Computed values

RPBE run on Σ33 [1-10] symmetrical tilt boundary on the (554) plane in b.c.c. tantalum (remark: the same calculation in r2SCAN missed its lab check) finished: σ_GB (grain boundary energy) = 1.394 J/m^2
RPBE run on Σ73 (830)[001] symmetric tilt grain boundary in fcc Ir (remark: the same calculation in r2SCAN missed its lab check) finished: σ_GB (grain boundary energy) = 1.715 J/m^2
r2SCAN run on hcp Ru (43-72) twin boundary (remark: this method missed its lab check) finished: grain boundary formation energy = 2.112 J/m^2, excess volume per area, ΔV/A = 0.31 angstrom
RPBE run on asymmetric 61.9° grain boundary (1 -5 5)/(-7 -1 1) (Σ17) in fluorite NiSi2 (remark: not checked against measurements) finished: grain boundary formation energy = 0.7 J/m^2
r2SCAN run on Σ17(530)[001] STGB in fcc Ag (remark: this method missed its lab check) finished: grain boundary formation energy = 0.537 J/m^2, excess volume per area, ΔV/A = 0.31 angstrom
PBEsol run on the Σ73 (11 5 0)[001] symmetric tilt grain boundary in bcc Mo (remark: the same calculation in r2SCAN missed its lab check) finished: σ_GB (grain boundary energy) = 2.246 J/m^2
r2SCAN run on (21-32) TB in TaN (WC structure) (remark: not checked against measurements) finished: grain boundary formation energy = 3.367 J/m^2, excess volume per area, ΔV/A = 0.63 angstrom
PBEsol run on asymmetric 46.4° grain boundary (12 -11 5)/(16 -3 -5) (Σ29) in fluorite CoSi2 (remark: not checked against measurements; a lower structure may exist) finished: grain boundary formation energy = 1.27 J/m^2
r2SCAN run on asymmetric 74° grain boundary (-2 -8 5)/(6 -2 9) in L10 TiAl (remark: not checked against measurements; a lower structure may exist; sensitive to the k-points) finished: grain boundary formation energy = 0.82 J/m^2
RPBE run on Σ51 [1-10](117) symmetric tilt boundary in a bicrystal of fcc aluminum (remark: the same calculation in r2SCAN missed its lab check) finished: σ_GB (grain boundary energy) = 0.450 J/m^2
r2SCAN run on (433) twin boundary in C11b WSi2 (remark: not checked against measurements) finished: grain boundary formation energy = 1.851 J/m^2, excess volume per area, ΔV/A = 0.25 angstrom
r2SCAN run on (31-42) TB in MoP (WC structure) (remark: not checked against measurements) finished: grain boundary formation energy = 1.899 J/m^2, excess volume per area, ΔV/A = 0.28 angstrom
PBEsol run on Σ9 (111)/(-1-15)[1-10] asymmetric tilt grain boundary in rock-salt TiN (remark: not checked against measurements; a lower structure may exist) finished: σ_GB (grain boundary energy) = 2.542 J/m^2
PBEsol run on fcc Au Σ11(332)[1-10] STGB (remark: the same calculation in r2SCAN missed its lab check) finished: σ_GB (grain boundary energy) = 0.443 J/m^2
r2SCAN run on Σ5 (310)[001] symmetric tilt grain boundary in CsCl-type IrAl (remark: not checked against measurements) finished: grain boundary formation energy = 1.369 J/m^2, excess volume per area, ΔV/A = 0.50 angstrom
PBEsol run on Σ17 (410)[001] symmetric tilt grain boundary in L12 Al3Sc (remark: not checked against measurements) finished: σ_GB (grain boundary energy) = 0.907 J/m^2
r2SCAN run on Σ19 (331)[1-10] symmetric tilt grain boundary in CsCl-type RuAl (remark: not checked against measurements) finished: grain boundary formation energy = 1.684 J/m^2, excess volume per area, ΔV/A = 0.35 angstrom
r2SCAN run on Σ41 (443)[1-10] symmetric tilt grain boundary in CsCl-type NiAl (remark: not checked against measurements) finished: grain boundary formation energy = 0.971 J/m^2, excess volume per area, ΔV/A = 0.33 angstrom
PBEsol run on Σ9 (114)[1-10] symmetric tilt grain boundary in bcc Nb (remark: the same calculation in r2SCAN missed its lab check; a lower structure may exist) finished: σ_GB (grain boundary energy) = 1.307 J/m^2
r2SCAN run on (01-12) twin boundary in corundum Al2O3 (remark: not checked against measurements) finished: σ_GB (grain boundary energy) = 0.719 J/m^2, GB excess volume per unit area = -0.01 angstrom
r2SCAN run on (411) twin boundary in θ-CuAl2 (remark: not checked against measurements; may include another fault beside the boundary) finished: grain boundary formation energy = 0.447 J/m^2, excess volume per area, ΔV/A = 0.09 angstrom
HSE06 run on the Σ21 (4-21)[11-2] symmetric tilt grain boundary in diamond-cubic Ge (remark: not checked against measurements) finished: σ_GB (grain boundary energy) = 0.643 J/m^2
PBEsol run on the Σ13 (510)[001] symmetric tilt grain boundary in C11b MoSi2 (remark: not checked against measurements) finished: σ_GB (grain boundary energy) = 1.647 J/m^2
PBEsol run on 88° asymmetrical (-3 -4 1)/(1 2 -1) grain boundary of TiSi (FeB structure) (remark: not checked against measurements) finished: grain boundary formation energy = 1.32 J/m^2